HSE06 gives a Si-site vacancy close to the SiO$_2$/Si$_{0.5}$Ge$_{0.5}$(001) interface with relaxed Si$_{0.5}$Ge$_{0.5}$ (1.8 Å into the Si0.5Ge0.5 from interface 2, at a site bonded to 1 Ge + 1 O + 2 Si) (remark: one site in one model; one charge is only metastable; the defect moves or rebonds away from this site; includes a wider rearrangement of the stack; this method missed its lab check) a transition level above valence band of Si0.5Ge0.5 (+2/+1) of -0.31 eV, a transition level below conduction band of Si0.5Ge0.5 (+2/+1) of 1.24 eV, a transition level above valence band of amorphous SiO2 (+2/+1) of 3.94 eV and a transition level below conduction band of amorphous SiO2 (+2/+1) of 3.53 eV.